Computed values

With rev-vdW-DF2, we obtain for a single Pd-for-Ni substitution 0.2 Å under the mixed Al–Ni termination of NiAl(110) a height of Pd above the clean surface's top atoms of -0.04 Å, a displacement of Pd from the lattice site of 0.16 Å, a distance from Pd to the nearest Al of 2.54 Å, a distance from Pd to the nearest Ni of 2.91 Å, a Bader charge of Pd of -1.81 e and a largest displacement of a host atom of 0.08 Å.